According to rev-vdW-DF2, the elementary step CH3N* + * → CH2N* + H* on RuAl(100) with Al termination (remark: this method missed its lab check) has an activation barrier from the adsorbed reactant of 0.55 eV.

At the optB88-vdW//rev-vdW-DF2 level, CCC* dissociation into C2* and C* on Rh(111) (remark: the same calculation in rev-vdW-DF2 missed its lab check; the barrier may be too low, as DFT didn't follow the whole path) shows an activation barrier from the adsorbed reactant of 1.23 eV.

According to optB88-vdW//rev-vdW-DF2, the dissociation of adsorbed SiClF3 into adsorbed SiF3 and Cl on Si/Ti-terminated C54 TiSi2(131) (a < b < c setting) (remark: the same calculation in rev-vdW-DF2 missed its lab check) has an activation barrier from the adsorbed reactant of 0.14 eV and an energy of the transition state relative to the gas-phase reactant of -0.55 eV.

At the RPBE//rev-vdW-DF2 level, the reaction CCHCHC* → CHCHC* + C* on Ru(10-11) shows an activation barrier from the adsorbed reactant of 1.38 eV.

At the r²SCAN+rVV10//rev-vdW-DF2 level, the reaction MoO2* → MoO* + O* on Si-terminated Mo3Si(110) (remark: the same calculation in rev-vdW-DF2 missed its lab check) shows an activation barrier from the adsorbed reactant of 1.28 eV.

At the rev-vdW-DF2 level, the elementary step Pt(CH2CHCH2)2* → Pt(CH2CHCH2)* + CH2CHCH2* on Si-terminated PtSi(011) (b < a < c setting) (remark: this method missed its lab check) shows an activation barrier from the adsorbed reactant of 0.56 eV and an energy of the transition state relative to the gas-phase reactant of -3.32 eV.

At the rev-vdW-DF2 level, F loss from SiF3N(CH3)2* to give SiF2N(CH3)2* and F* on the Si-terminated (10-11) facet of hexagonal-phase MoSi2 (remark: this method missed its lab check) shows an activation barrier from the adsorbed reactant of 0.97 eV and an energy of the transition state relative to the gas-phase reactant of 0.46 eV.

At the RPBE//rev-vdW-DF2 level, WBr* → W* + Br* on W(110) shows an activation barrier from the adsorbed reactant of 0.54 eV.

At the r²SCAN+rVV10//rev-vdW-DF2 level, the decomposition of surface-bound Al(CH3)Br to surface-bound Al(CH3) and bromine adatom on Mo(110) (remark: the same calculation in rev-vdW-DF2 missed its lab check; a bond is so stretched that an adsorbate may be little more than its pieces) shows an activation barrier from the adsorbed reactant of 0.01 eV.

According to rev-vdW-DF2, the decomposition of surface-bound CH2CF2 to surface-bound CHCF2 and hydrogen adatom on Ir(111) (remark: this method missed its lab check) has an activation barrier from the adsorbed reactant of 0.34 eV and an energy of the transition state relative to the gas-phase reactant of -1.11 eV.

According to RPBE//rev-vdW-DF2, the elementary step CH3NCH2* + * → CH3NCH* + H* on Al3Ti(110) with Al termination has an activation barrier from the adsorbed reactant of 0.61 eV and an energy of the transition state relative to the gas-phase reactant of 0.22 eV.

According to r²SCAN+rVV10//rev-vdW-DF2, the reaction MoO(NH2)Cl* → MoO(NH)Cl* + H* on Mo/N-terminated β-Mo2N(001) (remark: the same calculation in rev-vdW-DF2 missed its lab check) has an activation barrier from the adsorbed reactant of 1.58 eV.

According to optB88-vdW//rev-vdW-DF2, the reaction Al(N(CH3)2)2(dmap)* → Al(N(CH3)2)2* + dmap* on Al/Ni-terminated NiAl(110) (dmap: 1-dimethylamino-2-propoxide) (remark: the same calculation in rev-vdW-DF2 missed its lab check) has an activation barrier from the adsorbed reactant of 1.19 eV and an energy of the transition state relative to the gas-phase reactant of -1.48 eV.

At the RPBE//rev-vdW-DF2 level, loss of a C atom from CH2C* to the Al/Co-terminated CoAl(110) surface, leaving CH2* + C* shows an activation barrier from the adsorbed reactant of 2.10 eV.

At the optB88-vdW//rev-vdW-DF2 level, the reaction CH3CHCHC(CH3)O* → CH3CCHC(CH3)O* + H* on Al/Ir-terminated IrAl(110) (remark: the same calculation in rev-vdW-DF2 missed its lab check) shows an activation barrier from the adsorbed reactant of 0.93 eV and an energy of the transition state relative to the gas-phase reactant of -0.94 eV.

According to r²SCAN+rVV10//rev-vdW-DF2, cyclo[CH2CH2CH2CH2CH2CH]* → cyclo[CH2CH2CH2CH2CHCH]* + H* on CsCl-type RuSi(110) with mixed Ru/Si termination (remark: the same calculation in rev-vdW-DF2 missed its lab check) has an activation barrier from the adsorbed reactant of 0.89 eV.